ordered AuBr₀.₅I₀.₅, Zn_Au in a sheet, 25% Zn-doped by LDA (remark: doubtful) => work function φ 4.88 eV